Computed values

Q: What does HSE06 with r2SCAN's spin-orbit shift give for MgAl₂Se₄/phosphorene bilayer?
A: The theoretical Eg(phosphorene) is 1.55 eV and the theoretical Eg(MgAl₂Se₄) is 2.10 eV.

Q: What does HSE06 with r2SCAN's spin-orbit shift give for CdPSe₃/ZrNCl bilayer?
A: The theoretical Eg(ZrNCl) is 2.88 eV and the theoretical Eg(CdPSe₃) is 2.37 eV.

Q: What does HSE06 with r2SCAN's spin-orbit shift give for PtTeS/PtS₂ bilayer?
A: The theoretical Eg(PtS₂) is 2.62 eV and the theoretical Eg(PtTeS) is 1.23 eV.

Task: estimate the HSE06 with r2SCAN's spin-orbit shift result for GaS on SiH.
Answer: theoretical Eg(SiH) 2.91 eV and theoretical Eg(GaS) 3.30 eV

Task: estimate the HSE06 with r2SCAN's spin-orbit shift result for arsenene/InSe bilayer.
Answer: theoretical Eg(InSe) 2.39 eV and theoretical Eg(arsenene) 2.12 eV

Task: estimate the HSE06 with r2SCAN's spin-orbit shift result for BiTeCl/PbI₂ bilayer.
Answer: theoretical Eg(PbI₂) 2.54 eV and theoretical Eg(BiTeCl) 1.54 eV

Q: What does HSE06 with r2SCAN's spin-orbit shift give for WSeS/BiTeI bilayer?
A: The theoretical Eg(BiTeI) is 1.17 eV and the theoretical Eg(WSeS) is 1.90 eV.

Task: estimate the HSE06 with r2SCAN's spin-orbit shift result for HfNCl/MoS₂ bilayer.
Answer: theoretical Eg(MoS₂) 2.07 eV and theoretical Eg(HfNCl) 3.37 eV

Task: estimate the HSE06 with r2SCAN's spin-orbit shift result for ZrSeS/SnSe₂ bilayer.
Answer: theoretical Eg(SnSe₂) 1.45 eV and theoretical Eg(ZrSeS) 1.38 eV

Q: What does HSE06 with r2SCAN's spin-orbit shift give for BN/BiTeI bilayer?
A: The theoretical Eg(BiTeI) is 1.17 eV and the theoretical Eg(BN) is 5.65 eV.

Q: What does HSE06 with r2SCAN's spin-orbit shift give for MoSi₂N₄/GaSe bilayer?
A: The theoretical Eg(GaSe) is 2.98 eV and the theoretical Eg(MoSi₂N₄) is 2.40 eV.

Q: What does HSE06 with r2SCAN's spin-orbit shift give for CdCl₂/PtSSe bilayer?
A: The theoretical Eg(PtSSe) is 2.11 eV and the theoretical Eg(CdCl₂) is 5.39 eV.